Computed values

Calculations on Co_6 cluster supported on a WS₂ monolayer (lowest-energy geometry found, no chemical reaction with the support) with DFT (PBEsol) (remark: the same calculation in r2SCAN+rVV10 missed its lab check; rests on an intact structure that is metastable against reacting with the surface) yield a binding energy per atom relative to isolated adatoms (positive = bound) of 0.71 eV, an energy required to detach a single atom from the cluster onto the bare surface as an isolated adatom of 1.34 eV, a per-atom energy with the bulk metal as zero of 1.94 eV, a cluster binding energy per atom with respect to atoms in vacuum (> 0 if bound) of 3.88 eV, an energy required to break up into separate 4- and 2-atom clusters on the surface of 1.23 eV and an energy required to break up into separate 3- and 3-atom clusters on the surface of 1.00 eV. Calculations on a supported Ir cluster of 4 atoms on α-SiO₂(101) (cristobalite) with 4.9 single SiOH/nm² (lowest-energy geometry found, no chemical reaction with the support) with r²SCAN+rVV10 (remark: this method missed its lab check; may include a change of the surface itself; rests on an intact structure that is metastable against reacting with the surface) yield a binding energy per atom relative to isolated adatoms (positive = bound) of 2.58 eV and an energy required to detach a single atom from the cluster onto the bare surface as an isolated adatom of 3.81 eV. With r²SCAN+rVV10, we obtain for Co(0001)-supported Cu6 cluster (lowest-energy geometry found, no chemical reaction with the support) (remark: this method missed its lab check) a binding energy per atom relative to isolated adatoms (positive = bound) of 0.37 eV, an energy required to detach a single atom from the cluster onto the bare surface as an isolated adatom of 0.56 eV, a per-atom energy with the bulk metal as zero of 0.39 eV, a cluster binding energy per atom with respect to atoms in vacuum (> 0 if bound) of 3.75 eV, an energy required to break up into separate 4- and 2-atom clusters on the surface of 0.87 eV and an energy required to break up into separate 3- and 3-atom clusters on the surface of 0.82 eV. Calculations on Rh_5 cluster supported on a MoSe₂ monolayer (lowest-energy geometry found, no chemical reaction with the support) with rev-vdW-DF2 (remark: the same calculation in r2SCAN+rVV10 missed its lab check) yield a binding energy per atom relative to isolated adatoms (positive = bound) of 0.89 eV, an energy required to detach a single atom from the cluster onto the bare surface as an isolated adatom of 1.50 eV, a per-atom energy with the bulk metal as zero of 2.22 eV and a cluster binding energy per atom with respect to atoms in vacuum (> 0 if bound) of 3.89 eV. With DFT (PBEsol), we obtain for Ag_4 cluster supported on a MoS₂ monolayer (lowest-energy geometry found, no chemical reaction with the support) (remark: the same calculation in r2SCAN+rVV10 missed its lab check) a binding energy per atom relative to isolated adatoms (positive = bound) of 0.88 eV, an energy required to detach a single atom from the cluster onto the bare surface as an isolated adatom of 1.29 eV, a per-atom energy with the bulk metal as zero of 1.39 eV, a cluster binding energy per atom with respect to atoms in vacuum (> 0 if bound) of 1.70 eV and an energy required to break up into separate 2- and 2-atom clusters on the surface of 1.37 eV. With rev-vdW-DF2, we obtain for a 2-atom Re cluster on graphene (lowest form found, unreacted with the surface) (remark: the same calculation in r2SCAN+rVV10 missed its lab check) a binding energy per atom relative to isolated adatoms (positive = bound) of 2.70 eV, an energy required to detach a single atom from the cluster onto the bare surface as an isolated adatom of 5.41 eV, a per-atom energy with the bulk metal as zero of 5.18 eV and a cluster binding energy per atom with respect to atoms in vacuum (> 0 if bound) of 2.90 eV. With rev-vdW-DF2, we obtain for a 2-atom W cluster on bare α-Al2O3(0001) (lowest form found, unreacted with the surface) (remark: the same calculation in r2SCAN+rVV10 missed its lab check) a binding energy per atom relative to isolated adatoms (positive = bound) of 1.73 eV, an energy required to detach a single atom from the cluster onto the bare surface as an isolated adatom of 3.46 eV, a per-atom energy with the bulk metal as zero of 4.48 eV and a cluster binding energy per atom with respect to atoms in vacuum (> 0 if bound) of 4.26 eV. Calculations on Cu(111)-supported In2 cluster (lowest-energy geometry found, no chemical reaction with the support) with DFT (PBEsol) (remark: the same calculation in r2SCAN+rVV10 missed its lab check) yield a binding energy per atom relative to isolated adatoms (positive = bound) of 0.01 eV, an energy required to detach a single atom from the cluster onto the bare surface as an isolated adatom of 0.02 eV and a cluster binding energy per atom with respect to atoms in vacuum (> 0 if bound) of 2.92 eV. Calculations on a cluster of 2 silver atoms on the ruthenium (0001) surface with a quarter monolayer of oxygen ordered (2×2) in hcp hollow sites (lowest-energy geometry found, no chemical reaction with the support) with r²SCAN+rVV10 (remark: this method missed its lab check; the slab's magnetism may be an artefact) yield a binding energy per atom relative to isolated adatoms (positive = bound) of 0.09 eV, an energy required to detach a single atom from the cluster onto the bare surface as an isolated adatom of 0.18 eV, a per-atom energy with the bulk metal as zero of 0.50 eV and a cluster binding energy per atom with respect to atoms in vacuum (> 0 if bound) of 2.67 eV. With DFT (PBEsol), we obtain for W_2 cluster supported on a WSe₂ monolayer (lowest-energy geometry found, no chemical reaction with the support) (remark: the same calculation in r2SCAN+rVV10 missed its lab check; rests on an intact structure that is metastable against reacting with the surface) a binding energy per atom relative to isolated adatoms (positive = bound) of 1.99 eV, an energy required to detach a single atom from the cluster onto the bare surface as an isolated adatom of 3.99 eV, a per-atom energy with the bulk metal as zero of 5.61 eV and a cluster binding energy per atom with respect to atoms in vacuum (> 0 if bound) of 3.54 eV. Calculations on Ir_2 on bare Ge(100)-p(2×2) featuring buckled surface dimers, no passivation (lowest-energy configuration found, surface reaction allowed) with rev-vdW-DF2 (remark: the same calculation in r2SCAN+rVV10 missed its lab check; may include a change of the surface itself; an atom lies within the surface; it reacts with the surface, and a lower structure may well be missing) yield a binding energy per atom relative to isolated adatoms (positive = bound) of 1.13 eV, a per-atom energy with the bulk metal as zero of 0.50 eV and a cluster binding energy per atom with respect to atoms in vacuum (> 0 if bound) of 7.21 eV. Calculations on a 2-atom Co cluster on Rh(111) (lowest form found, unreacted with the surface) with DFT (PBEsol) (remark: the same calculation in r2SCAN+rVV10 missed its lab check) yield a binding energy per atom relative to isolated adatoms (positive = bound) of 0.21 eV, an energy required to detach a single atom from the cluster onto the bare surface as an isolated adatom of 0.42 eV, a per-atom energy with the bulk metal as zero of 1.21 eV and a cluster binding energy per atom with respect to atoms in vacuum (> 0 if bound) of 4.61 eV. With r²SCAN+rVV10, we obtain for Rh_3 on TiN(111):O, with O in all sites of the next N layer (lowest-energy geometry found, no chemical reaction with the support) (remark: this method missed its lab check; rests on an intact structure that is metastable against reacting with the surface; an idealized termination) a binding energy per atom relative to isolated adatoms (positive = bound) of 0.55 eV, an energy required to detach a single atom from the cluster onto the bare surface as an isolated adatom of 1.27 eV, a per-atom energy with the bulk metal as zero of 2.91 eV and a cluster binding energy per atom with respect to atoms in vacuum (> 0 if bound) of 2.88 eV. Calculations on a cluster of 3 Ti atoms on Si(111) with each top Si atom bonded to one CH₃ (lowest-energy geometry found, no chemical reaction with the support) with DFT (PBEsol) (remark: the same calculation in r2SCAN+rVV10 missed its lab check; an atom lies within the surface; includes the cost of raising sunken adatoms to the surface; rests on an intact structure that is metastable against reacting with the surface) yield a binding energy per atom relative to isolated adatoms (positive = bound) of -0.78 eV. Calculations on Ag(111)-supported Al6 cluster (lowest-energy geometry found, no chemical reaction with the support) with RPBE (remark: the same calculation in r2SCAN+rVV10 missed its lab check) yield a binding energy per atom relative to isolated adatoms (positive = bound) of 0.76 eV, an energy required to detach a single atom from the cluster onto the bare surface as an isolated adatom of 1.09 eV, a per-atom energy with the bulk metal as zero of 0.37 eV, a cluster binding energy per atom with respect to atoms in vacuum (> 0 if bound) of 2.79 eV, an energy required to break up into separate 4- and 2-atom clusters on the surface of 1.50 eV and an energy required to break up into separate 3- and 3-atom clusters on the surface of 1.67 eV. With DFT (PBEsol), we obtain for cluster of 3 Ti atoms on Ti(0001) (lowest-energy geometry found, no chemical reaction with the support) (remark: the same calculation in r2SCAN+rVV10 missed its lab check; the program warned about an electronic state; the slab's magnetism may be an artefact) a binding energy per atom relative to isolated adatoms (positive = bound) of 0.40 eV, a per-atom energy with the bulk metal as zero of 0.33 eV and a cluster binding energy per atom with respect to atoms in vacuum (> 0 if bound) of 5.49 eV.